GGA-PBEsol run on clean Ta(110), band of the bend of CH bonded to two C and Ru (mixed with the C-C stretch of CH bonded to two C and Ru; the 4th highest in wavenumber of 6 such; 2 modes per cell) at the reacting site after the step RuCp2 → Ru(C5H5)* + C5H5*, 1.2 nm² cell (remark: such values missed their lab check in r2SCAN+rVV10; the product may have lower forms) finished: ω_harm (intensity-weighted mean) = 989 1/cm
r2SCAN+rVV10 run on single S atom with free-standing graphene containing a 21.8° tilt boundary of 5- and 7-membered rings, at the transition state for passing through (remark: bonds of the sheet break open) finished: max. harmonic vib. freq. of the guest (frozen host) = 627 1/cm, 2nd highest guest harmonic frequency in the rigid-sheet approximation = 510 1/cm, harmonic frequency of the adsorbate's 3rd highest mode (substrate held fixed) = 224 1/cm
r2SCAN+rVV10 run on hydroxylated rutile-phase SnO2(110) bearing 4.7 terminal and 4.7 bridging OH groups per nm², reaction OH* + N2H4 → NHNH2* + H2O (surface group's replacement), 1.29 nm² cell (remark: charge probably enters the slab's conduction band, so it's sensitive to the k-mesh and method; sensitive to the slab's thickness) finished: transition-state interatomic distance of the H–O bond made in the reaction = 1.00 Å, transition-state interatomic distance of the Sn–N bond made in the reaction = 3.33 Å, transition-state interatomic distance of the N–H bond broken in the reaction = 1.64 Å, transition-state interatomic distance of the Sn–O bond broken in the reaction = 3.12 Å, lower bound on ν_imag at the transition state = 127 1/cm
PBE0-D3(BJ)//ωB97X-D3(BJ) run on gas-phase dissociative electron attachment e⁻ + ZrF4(NCMe) → ZrF3(NCMe) + F⁻, NCMe: acetonitrile (remark: not checked against measurements) finished: thermochemical threshold at 0 K = 2.83 eV
ωB97M-V//ωB97X-D3(BJ) run on an intermediate of the gas-phase ligand exchange Pt(acac)2 + AlI3 → Pt(acac)I + Al(acac)I2, singlet, with both the old and the new bonds, off the path; acac: acetylacetonate (remark: not checked against measurements) finished: enthalpy relative to the separated reactants at 298 K = -163.3 kJ/mol
DD-r2SCAN run on diamond cubic Si, pair made of a nitrogen interstitial defect and an oxygen interstitial defect, net spin 1 μB at charge 0 and 0 μB at charge -1 (remark: one charge is never the lowest (negative U); such values missed their lab check) finished: vertical optical transition energy for electron ionization at q = -1 = 0.34 eV, Eem^vert (h⁺ capture, initial q = -1) = 0.81 eV
r2SCAN-D4/SMD//B3LYP-D4 run on the aqueous cleavage of the Ge-Ge bond of Ge(OGeH3)(GeH3)2-GeH3 (a cluster model of germanium under its native oxide) by HF, 3 further explicit waters, etchant at 1 mol/L, direct path with no adduct (remark: this method missed its lab check; ωB97M-V's barriers for Ge and SiGe are far above those from measured etch rates) finished: overall free-energy barrier ΔG‡ (25 °C, largest climb from the reactants or any earlier minimum) = 135.5 kJ/mol, log10(k_Eyring/s⁻¹) per bond at 25 °C with 1 mol/L etchant = -10.9
HSE run on beta-Si3N4, pair made of phosphorus substituting for silicon and titanium substituting for silicon, charge -2, spin 1/2, about C1 symmetry, nucleus: Si with 4 N at 1.68 to 1.75 Å, 3.1 Å from the atom with the most spin, the lower in isotropic coupling's size of 2 such (remark: the isotropic part lacks core polarization) finished: A_iso(²⁹Si) = -19.2 MHz, axial component b of the ²⁹Si hyperfine tensor (A∥ = a + 2b) = -0.47 MHz
r²SCAN run on a-InGaZnO (In:Ga:Zn = 3:2:1), In atom (bonded to 5 O at 2.08 to 2.18 Å), defect-free, quenched sample 3 (remark: such values missed their lab check, which had only other elements; a learned potential made the glass) finished: quadrupole coupling constant C_Q of ¹¹⁵In = 154 MHz, asymmetry parameter of the nuclear quadrupole interaction = 0.80
optB86b-vdW on r2SCAN geometries run on NiSi [Pnma], Rh on Si's site, rich limits set by the pure elements or spontaneous vacancies, ignoring other compounds (remark: not checked against measurements; may not be converged with the cell's size) finished: dissolution energy of Rh from bulk Rh (Ni-rich) = 0.63 eV, dissolution energy of Rh from bulk Rh (Si-rich) = 1.61 eV
r2SCAN+rVV10//rev-vdW-DF2 run on the reaction N2H4* → NH2NH* + H* on Mo(321) precovered with 2.4 (Cp) per nm², 1.67 nm² cell (remark: the same calculation in rev-vdW-DF2 missed its lab check on clean surfaces' barriers; the layer has a lower arrangement that the search missed; any barrier to entering the layer is left out) finished: transition-state energy relative to the gas-phase reactant = -1.25 eV
DD-r2SCAN run on cubic Y2O3 [No. 206], fluorine substituting for oxygen, net spin 1 μB at charge 0 and 0 μB at charge -1, in a metastable form at charge -1 (remark: a lower electronic state was found; such values missed their lab check) finished: relaxation energy in charge state 0, from the equilibrium geometry of charge state -1 = 0.95 eV, Huang-Rhys parameter for charge state 0, from the relaxed geometry of charge state -1 = 23, effective vibrational quantum ħΩ at charge 0 along the generalized coordinate Q between charge states 0 and -1 = 35 meV, relaxation energy in charge state -1, from the equilibrium geometry of charge state 0 = 0.81 eV, Huang-Rhys parameter for charge state -1, from the relaxed geometry of charge state 0 = 20, effective vibrational quantum ħΩ at charge -1 along the generalized coordinate Q between charge states 0 and -1 = 33 meV
harmonic transition-state theory on r2SCAN+rVV10//rev-vdW-DF2 run on the reaction Al(CH3)F2* → Al(CH3)F* + F* on Pt(111) (remark: the same calculation in rev-vdW-DF2 missed its lab check on barriers; a bond is so stretched that an adsorbate may be little more than its pieces) finished: log10 of the forward rate constant in s⁻¹ at 200 °C = -2.2, log10 of the forward rate constant in s⁻¹ at 300 °C = 0.5, log10 of the forward rate constant in s⁻¹ at 400 °C = 2.4, base-10 logarithm of the per-site reverse rate constant in s⁻¹ at 300 °C and unit coverages = 13.1
PBEsol on r2SCAN geometries run on PtAl2 [Fm-3m], Pd migration by the vacancy mechanism, on Al's site, paired with a vacancy of Al (remark: the same calculation in r2SCAN missed its lab check) finished: extrinsic diffusion activation energy (fixed vacancy concentration) = 0.92 eV
RPBE on r2SCAN geometries run on HfB2 [No. 191], iridium interstitial defect (remark: not checked against measurements; may not be converged with the cell's size; it pushes an atom of B off its site) finished: solution energy of Ir relative to bulk Ir = 8.06 eV
r2SCAN+rVV10//rev-vdW-DF2 run on the reaction Ir(C2H4)2(acac)* → Ir(C2H4)2* + acac* on Ir(111) precovered with 23.0 B per nm², 1.61 nm² cell, acac: acetylacetonate (remark: the same calculation in rev-vdW-DF2 missed its lab check on clean surfaces' barriers; the layer has a lower arrangement that the search missed; the barrier may be too high, as the path starts above the reactants' lowest state; the search may have missed a lower arrangement of the layer; the saddle is mainly another motion than the bond's breaking) finished: reaction barrier measured from the adsorbed reactant = 0.62 eV, transition-state energy relative to the gas-phase reactant = -2.32 eV